Calculated properties

Crystal	Symmetry	System	Theory	Remark	Result
tetragonal perovskite SZO	-	uniaxial strain ∥ [110]: -2%	PBE	-	total energy per atom referenced to zero strain 4.233 meV/atom; uniaxial stress σ (positive in tension) -4.856 GPa
4H-germanium	P6₃/mmc	+4.5% equibiaxial strain in (0001), other strain components zero	CHGNet 0.3.0 (machine-learned potential)	-	total energy per atom referenced to zero strain 27.32 meV/atom; mean in-plane stress σ_∥ (positive = tensile) 3.889 GPa
rhombohedral Ba-Ag-Pb compound BaAg₂Pb	R3̄m	uniaxial strain ∥ [0001]: -1%	PBE	doubtful	total energy per atom referenced to zero strain 0.324 meV/atom
tetragonal Fe-Ni compound Fe₃Ni₂	P4/mmm	+2.4% equibiaxial strain in (001), other strain components zero	PET-OMat-S (machine-learned potential)	-	total energy per atom referenced to zero strain 13.87 meV/atom; mean in-plane stress σ_∥ (positive = tensile) 7.860 GPa
trigonal ordered CdSe₀.₅Te₀.₅	P3m1	(0001)-plane biaxial strain: +2.25%	LAK	-	total energy per atom referenced to zero strain 6.238 meV/atom; mean in-plane stress σ_∥ (positive = tensile) 1.432 GPa
monoclinic gallium aluminum oxide GaAlO₃	Cm	+1.5% equibiaxial strain in (001), other strain components zero	PET-OMat-S (machine-learned potential)	-	total energy per atom referenced to zero strain 5.810 meV/atom; mean in-plane stress σ_∥ (positive = tensile) 5.827 GPa
tetragonal barium zirconium niobium oxide Ba₂ZrNbO₆	P4/mmm	uniaxial strain ∥ [100]: +1%	MACE-MPA-0 (machine-learned potential)	-	total energy per atom referenced to zero strain 1.089 meV/atom; uniaxial stress σ (positive in tension) 2.313 GPa
In4GaP3Sb2	R3m	-4.5% biaxial strain in the (11-20) plane	PBEsol	-	total energy per atom referenced to zero strain 36.99 meV/atom; mean in-plane stress σ_∥ (positive = tensile) -4.644 GPa